We ran HSE06 hybrid DFT on substitutional boron on the magnesium site paired with substitutional fluorine on the oxygen site in MgO (Fm$\bar{3}$m, no. 225) (charge +1, spin 1/2, about Cs symmetry, nucleus: O with 5 Mg at 1.97 to 2.06 Å, 2.77 Å from the atom with the most spin, mean of 2 alike) and found that its isotropic ¹⁷O hyperfine coupling a is -41.7 MHz, its axial ¹⁷O hyperfine coupling b (A∥ = a + 2b) is -4.95 MHz, its quadrupole coupling eQVzz/h of ¹⁷O is 1.47 MHz, its field-gradient asymmetry η is 0.15, its net spin on the atom (in its Voronoi cell) is 0.043 electrons and its net s spin on the atom (in its PAW sphere) is 0.005 electrons.